Simulation summary

Calculations on TaIr (Cmcm) (spin-orbit: if heavy) with Ziman's formula (on r2SCAN's electron-phonon coupling, with PBEsol's spin-orbit correction) yield a rise of the phonon-limited resistivity with temperature at 300 K in r2SCAN, with any correction for spin-orbit coupling of 0.349 % per K.
Calculations on TaMoN (P4/nmm) with Ziman's formula (on r2SCAN's electron-phonon coupling, with PBEsol's spin-orbit correction) yield a rise of the phonon-limited resistivity with temperature at 300 K in r2SCAN, with any correction for spin-orbit coupling of 0.387 % per K.
With Ziman's formula (on r2SCAN's electron-phonon coupling, with PBEsol's spin-orbit correction), we obtain for V<sub>2</sub>ReTc (Fm-3m) (spin-orbit: if heavy) a rise of the phonon-limited resistivity with temperature at 300 K in r2SCAN, with any correction for spin-orbit coupling of 0.398 % per K.
With Ziman's formula (on r2SCAN's electron-phonon coupling, with PBEsol's spin-orbit correction), we obtain for Ge<sub>2</sub>Te<sub>3</sub> (P-3m1) (spin-orbit: if heavy) a rise of the phonon-limited resistivity with temperature at 300 K in r2SCAN, with any correction for spin-orbit coupling of 0.342 % per K.
With Ziman's formula (on r2SCAN's electron-phonon coupling, with PBEsol's spin-orbit correction), we obtain for LiPtTe (F-43m) (spin-orbit: if heavy) a rise of the phonon-limited resistivity with temperature at 300 K in r2SCAN, with any correction for spin-orbit coupling of 0.351 % per K.
Calculations on La<sub>5</sub>BiTe<sub>4</sub> (I4/mmm) with Ziman's formula (on r2SCAN's electron-phonon coupling, with PBEsol's spin-orbit correction) yield a rise of the phonon-limited resistivity with temperature at 300 K in r2SCAN, with any correction for spin-orbit coupling of 0.342 % per K.
With Ziman's formula (on r2SCAN's electron-phonon coupling, with PBEsol's spin-orbit correction), we obtain for SrHf<sub>2</sub>N<sub>3</sub> (P-3m1) (spin-orbit: if heavy) a rise of the phonon-limited resistivity with temperature at 300 K in r2SCAN, with any correction for spin-orbit coupling of 0.437 % per K.
Calculations on Ta<sub>5</sub>VRe<sub>4</sub> (P4/mmm) (spin-orbit: if heavy) with Ziman's formula (on r2SCAN's electron-phonon coupling, with PBEsol's spin-orbit correction) yield a rise of the phonon-limited resistivity with temperature at 300 K in r2SCAN, with any correction for spin-orbit coupling of 0.370 % per K.
Calculations on TaNbMo<sub>2</sub> (Fm-3m) (spin-orbit: if heavy) with Ziman's formula (on r2SCAN's electron-phonon coupling, with PBEsol's spin-orbit correction) yield a rise of the phonon-limited resistivity with temperature at 300 K in r2SCAN, with any correction for spin-orbit coupling of 0.374 % per K.
Calculations on PtTe (P6<sub>3</sub>mc) (spin-orbit: if heavy) with Ziman's formula (on r2SCAN's electron-phonon coupling, with PBEsol's spin-orbit correction) yield a rise of the phonon-limited resistivity with temperature at 300 K in r2SCAN, with any correction for spin-orbit coupling of 0.345 % per K.
Calculations on RuPtAl<sub>2</sub> (P4/mmm) (spin-orbit: if heavy) with Ziman's formula (on r2SCAN's electron-phonon coupling, with PBEsol's spin-orbit correction) yield a rise of the phonon-limited resistivity with temperature at 300 K in r2SCAN, with any correction for spin-orbit coupling of 0.389 % per K.
Calculations on Hf3SnN (Cmcm) (spin-orbit: if heavy) with Ziman's formula (on r2SCAN's electron-phonon coupling, with PBEsol's spin-orbit correction) yield a rise of the phonon-limited resistivity with temperature at 300 K in r2SCAN, with any correction for spin-orbit coupling of 0.361 % per K.
Calculations on RbAuZn<sub>2</sub> (R3m) (spin-orbit: if heavy) with Ziman's formula (on r2SCAN's electron-phonon coupling, with PBEsol's spin-orbit correction) yield a rise of the phonon-limited resistivity with temperature at 300 K in r2SCAN, with any correction for spin-orbit coupling of 0.343 % per K.
With Ziman's formula (on r2SCAN's electron-phonon coupling, with PBEsol's spin-orbit correction), we obtain for Li<sub>2</sub>Y<sub>2</sub>MgHfZr<sub>2</sub>N<sub>7</sub> (R3m) (spin-orbit: if heavy) a rise of the phonon-limited resistivity with temperature at 300 K in r2SCAN, with any correction for spin-orbit coupling of 0.470 % per K.
Calculations on Li<sub>2</sub>PdSn (F-43m) (spin-orbit: if heavy) with Ziman's formula (on r2SCAN's electron-phonon coupling, with PBEsol's spin-orbit correction) yield a rise of the phonon-limited resistivity with temperature at 300 K in r2SCAN, with any correction for spin-orbit coupling of 0.366 % per K.
Calculations on ScHfTiB<sub>6</sub> (P-6m2) (spin-orbit: if heavy) with Ziman's formula (on r2SCAN's electron-phonon coupling, with PBEsol's spin-orbit correction) yield a rise of the phonon-limited resistivity with temperature at 300 K in r2SCAN, with any correction for spin-orbit coupling of 0.527 % per K.
With Ziman's formula (on r2SCAN's electron-phonon coupling, with PBEsol's spin-orbit correction), we obtain for HfPd<sub>5</sub>Al<sub>2</sub> (I4/mmm) (spin-orbit: if heavy) a rise of the phonon-limited resistivity with temperature at 300 K in r2SCAN, with any correction for spin-orbit coupling of 0.360 % per K.
Calculations on TiWN2 (P-6m2) (spin-orbit: if heavy) with Ziman's formula (on r2SCAN's electron-phonon coupling, with PBEsol's spin-orbit correction) yield a rise of the phonon-limited resistivity with temperature at 300 K in r2SCAN, with any correction for spin-orbit coupling of 0.504 % per K.
Calculations on Hf<sub>2</sub>SnB (P6<sub>3</sub>/mmc) (spin-orbit: if heavy) with Ziman's formula (on r2SCAN's electron-phonon coupling, with PBEsol's spin-orbit correction) yield a rise of the phonon-limited resistivity with temperature at 300 K in r2SCAN, with any correction for spin-orbit coupling of 0.371 % per K.
Calculations on GeSbTe<sub>3</sub> (R3m) with Ziman's formula (on r2SCAN's electron-phonon coupling, with PBEsol's spin-orbit correction) yield a rise of the phonon-limited resistivity with temperature at 300 K in r2SCAN, with any correction for spin-orbit coupling of 0.341 % per K.
With Ziman's formula (on r2SCAN's electron-phonon coupling, with PBEsol's spin-orbit correction), we obtain for antifluorite diiridium phosphide (spin-orbit: if heavy) a rise of the phonon-limited resistivity with temperature at 300 K in r2SCAN, with any correction for spin-orbit coupling of 0.374 % per K.
With Ziman's formula (on r2SCAN's electron-phonon coupling, with PBEsol's spin-orbit correction), we obtain for Hf<sub>2</sub>ZnSi<sub>2</sub>As<sub>2</sub> (P-4m2) (spin-orbit: if heavy) a rise of the phonon-limited resistivity with temperature at 300 K in r2SCAN, with any correction for spin-orbit coupling of 0.396 % per K.
With Ziman's formula (on r2SCAN's electron-phonon coupling, with PBEsol's spin-orbit correction), we obtain for Sc2RhIr (P4/mmm) (spin-orbit: if heavy) a rise of the phonon-limited resistivity with temperature at 300 K in r2SCAN, with any correction for spin-orbit coupling of 0.373 % per K.
With Ziman's formula (on r2SCAN's electron-phonon coupling, with PBEsol's spin-orbit correction), we obtain for LiPt4Te4 (R-3m) (spin-orbit: if heavy) a rise of the phonon-limited resistivity with temperature at 300 K in r2SCAN, with any correction for spin-orbit coupling of 0.350 % per K.
With Ziman's formula (on r2SCAN's electron-phonon coupling, with PBEsol's spin-orbit correction), we obtain for Ta3C2N (P63/mmc) (spin-orbit: if heavy) a rise of the phonon-limited resistivity with temperature at 300 K in r2SCAN, with any correction for spin-orbit coupling of 0.436 % per K.
With Ziman's formula (on r2SCAN's electron-phonon coupling, with PBEsol's spin-orbit correction), we obtain for BiIn3Te2 (P-3m1) (spin-orbit: if heavy) a rise of the phonon-limited resistivity with temperature at 300 K in r2SCAN, with any correction for spin-orbit coupling of 0.341 % per K.
With Ziman's formula (on r2SCAN's electron-phonon coupling, with PBEsol's spin-orbit correction), we obtain for Hf<sub>2</sub>Al<sub>5</sub>Si (P-4m2) (spin-orbit: if heavy) a rise of the phonon-limited resistivity with temperature at 300 K in r2SCAN, with any correction for spin-orbit coupling of 0.396 % per K.
Calculations on thorium tetraboride (ThB<sub>4</sub>) (P4/mbm) (spin-orbit: if heavy) with Ziman's formula (on r2SCAN's electron-phonon coupling, with PBEsol's spin-orbit correction) yield a rise of the phonon-limited resistivity with temperature at 300 K in r2SCAN, with any correction for spin-orbit coupling of 0.538 % per K.
With Ziman's formula (on r2SCAN's electron-phonon coupling, with PBEsol's spin-orbit correction), we obtain for OsO3 (Pm-3m) (spin-orbit: if heavy) a rise of the phonon-limited resistivity with temperature at 300 K in r2SCAN, with any correction for spin-orbit coupling of 0.518 % per K.
Calculations on PdPtZn<sub>2</sub> (P4/mmm) (spin-orbit: if heavy) with Ziman's formula (on r2SCAN's electron-phonon coupling, with PBEsol's spin-orbit correction) yield a rise of the phonon-limited resistivity with temperature at 300 K in r2SCAN, with any correction for spin-orbit coupling of 0.351 % per K.
Calculations on Ta<sub>5</sub>NbRe<sub>4</sub> (P4/mmm) (spin-orbit: if heavy) with Ziman's formula (on r2SCAN's electron-phonon coupling, with PBEsol's spin-orbit correction) yield a rise of the phonon-limited resistivity with temperature at 300 K in r2SCAN, with any correction for spin-orbit coupling of 0.368 % per K.
Calculations on Hf<sub>2</sub>ZrN (Cmmm) with Ziman's formula (on r2SCAN's electron-phonon coupling, with PBEsol's spin-orbit correction) yield a rise of the phonon-limited resistivity with temperature at 300 K in r2SCAN, with any correction for spin-orbit coupling of 0.391 % per K.